Simulation summary

Q: What does r2SCAN with HSE06 band edges give for a V_{O} center in Zr(PO4)F in C2/c, monoclinic (crystallographic site 8f, atomic coordinates (0.16, 0.01, 0.41))?
A: The unpaired-electron count n_unp at a net charge of +2 is 0.00, the unpaired-electron count n_unp at a net charge of 0 is 0.00 and the unpaired-electron count n_unp at a net charge of -1 is 1.

Q: What does r2SCAN+rVV10 with HSE06 band edges give for a V_{Cd} center in CdInPS in R3m, rhombohedral?
A: The unpaired-electron count n_unp at a net charge of -1 is 1 and the unpaired-electron count n_unp at a net charge of -2 is 0.00.

Q: What does r2SCAN+rVV10 with HSE06 band edges give for a Co_{Ge} center in ordered GeTe0.5Se0.5 in Pm, monoclinic (Wyckoff site 1b, x = 0.46, y = 0.5, z = 0.47) (remark: further charges may be stable)?
A: The unpaired-electron count n_unp at a net charge of -1 is 2.

Q: What does r2SCAN with HSE06 band edges give for a Si_{V} center in LaV3O9 in P21/m, monoclinic (reduced coordinates (0.74, 0.25, 0.35), position 2e)?
A: The unpaired-electron count n_unp at a net charge of +1 is 0.00, the unpaired-electron count n_unp at a net charge of 0 is 1 and the unpaired-electron count n_unp at a net charge of -1 is 0.00.

Task: estimate the r2SCAN with HSE06 band edges result for Mo vacancy in scheelite-type SrMoO4 in I41/a.
Answer: unpaired-electron count n_unp at a net charge of +2 2, unpaired-electron count n_unp at a net charge of +1 1, unpaired-electron count n_unp at a net charge of -1 1, unpaired-electron count n_unp at a net charge of -2 0.00, unpaired-electron count n_unp at a net charge of -3 1 and unpaired-electron count n_unp at a net charge of -4 0.00

Q: What does r2SCAN+rVV10 with HSE06 band edges give for a N_{Se} center in AgAlSiSe4 in I-4, tetragonal (remark: further charges may be stable)?
A: The unpaired-electron count n_unp at a net charge of 0 is 1 and the unpaired-electron count n_unp at a net charge of -1 is 0.00.

Q: What does r2SCAN with HSE06 band edges give for S vacancy in AgCuAl2S4 in I-42m?
A: The unpaired-electron count n_unp at a net charge of +2 is 0.00, the unpaired-electron count n_unp at a net charge of 0 is 0.00, the unpaired-electron count n_unp at a net charge of -1 is 1 and the unpaired-electron count n_unp at a net charge of -2 is 0.00.

Q: What does r2SCAN+rVV10 with HSE06 band edges give for a La_{Ca} center in SrCa2Se3 in P-3m1, trigonal?
A: The unpaired-electron count n_unp at a net charge of +1 is 0.00 and the unpaired-electron count n_unp at a net charge of 0 is 1.

Task: estimate the r2SCAN with HSE06 band edges result for a F_{O} center in ordered CaZr0.5Ti0.5SiO5 in P-1, triclinic (crystallographic site 2i, (x, y, z) = (0.39, 0.24, 0.57)) (remark: further charges may be stable).
Answer: unpaired-electron count n_unp at a net charge of +1 0.00 and unpaired-electron count n_unp at a net charge of 0 1

Q: What does r2SCAN with HSE06 band edges give for an Al_{Ti} center in ScTiSbO6 in P-31c, trigonal (remark: further charges may be stable)?
A: The unpaired-electron count n_unp at a net charge of 0 is 1 and the unpaired-electron count n_unp at a net charge of -1 is 0.00.

Q: What does r2SCAN+rVV10 with HSE06 band edges give for a V_{In} center in Rb6InP3S14 in C2/c, monoclinic?
A: The unpaired-electron count n_unp at a net charge of 0 is 1 and the unpaired-electron count n_unp at a net charge of -1 is 0.00.

Task: estimate the r2SCAN with HSE06 band edges result for a Pb_{Bi} center in TbBi2O4Br in P4/mmm, tetragonal.
Answer: unpaired-electron count n_unp at a net charge of +1 0.00, unpaired-electron count n_unp at a net charge of 0 1 and unpaired-electron count n_unp at a net charge of -1 0.00

Task: estimate the r2SCAN with HSE06 band edges result for a Cl_{i} center in ferroelectric LiTaO3.
Answer: unpaired-electron count n_unp at a net charge of +5 0.00, unpaired-electron count n_unp at a net charge of +3 0.00, unpaired-electron count n_unp at a net charge of +2 1, unpaired-electron count n_unp at a net charge of +1 0.00 and unpaired-electron count n_unp at a net charge of -1 0.00

Q: What does r2SCAN+rVV10 with HSE06 band edges give for a Li_{Cd} center in ordered Mg0.75Cd0.25Te in P-4m2, tetragonal (remark: further charges may be stable)?
A: The unpaired-electron count n_unp at a net charge of 0 is 1 and the unpaired-electron count n_unp at a net charge of -1 is 0.00.

Q: What does r2SCAN with HSE06 band edges give for a Li_{Mg} center in Ag2MgSiS4 in I-4, tetragonal?
A: The unpaired-electron count n_unp at a net charge of 0 is 1 and the unpaired-electron count n_unp at a net charge of -1 is 0.00.

Q: What does r2SCAN with HSE06 band edges give for Li on Ca's site in CaAs2O6 in P-31m?
A: The unpaired-electron count n_unp at a net charge of +3 is 2.